crystal; space group; system; theory; result
Sr3Al2Ge2; Immm; (010) surface, 4.8 Å film; r2SCAN; "mean distance to the nearest neighbour 2.772 Å; distance between the film's outermost nuclei 4.248 Å; shortest distance between two atoms 2.517 Å"
GaPt2Zr2 (100); C2/c, monoclinic; 13.3 Å thick film; r2SCAN; "mean distance to the nearest neighbour 2.616 Å; distance between the film's outermost nuclei 11.48 Å; shortest distance between two atoms 2.511 Å"
Ti2AgAl3; P3m1; (11-20) surface, 4.4 Å film; r2SCAN; "mean distance to the nearest neighbour 2.632 Å; distance between the film's outermost nuclei 2.843 Å; shortest distance between two atoms 2.568 Å"
InFeHf2 (110); P4/mmm, tetragonal; 8.6 Å thick film; r2SCAN; "mean distance to the nearest neighbour 2.696 Å; distance between the film's outermost nuclei 6.758 Å; shortest distance between two atoms 2.492 Å"
Zr2PS2; R-3m; sheet, 1 layer; r2SCAN+D3(BJ); "mean distance to the nearest neighbour 2.579 Å; height between the outermost atoms 6.006 Å; lattice constant a 3.679 Å"
HgGeSb2 (110); I-42d, tetragonal; 9.0 Å thick film; r2SCAN; "mean distance to the nearest neighbour 2.663 Å; distance between the film's outermost nuclei 7.748 Å; shortest distance between two atoms 2.566 Å"
HgZnS2; -; (110) film, about 8 Å thick (on the ordered crystal's own axes), with Te for the outermost S; PBEsol; "mean distance to the nearest neighbour 2.369 Å; height between the outermost atoms 7.449 Å; distance from a replaced site to the nearest atom of the rest of the film 2.562 Å"
WZn2MgN4 (100); I-42m, tetragonal; 7.0 Å thick film; HSE06; "mean distance to the nearest neighbour 1.880 Å; distance between the film's outermost nuclei 6.913 Å; shortest distance between two atoms 1.798 Å"
Mg2Ga2S2Se3; P-3m1; sheet, 1 layer; r2SCAN+D3(BJ); "mean distance to the nearest neighbour 2.387 Å; height between the outermost atoms 12.35 Å; lattice constant a 3.813 Å"
L12 Rh3Ta (111); -; 17.8 Å thick film; r2SCAN; "mean distance to the nearest neighbour 2.661 Å; distance between the film's outermost nuclei 15.54 Å; shortest distance between two atoms 2.608 Å"
Ca3PtAl3Sn2; -; (10-10) film, about 12 Å thick (on the ordered crystal's own axes), with Mg for the outermost Ca; PBEsol; "mean distance to the nearest neighbour 2.781 Å; height between the outermost atoms 10.88 Å; distance from a replaced site to the nearest atom of the rest of the film 2.613 Å"
GeBiTe3; P-31m, trigonal; atomically thin sheet, 3-layer; r2SCAN+D3(BJ); "mean distance to the nearest neighbour 2.668 Å; height between the outermost atoms 18.57 Å; mean spacing of the layers 7.274 Å"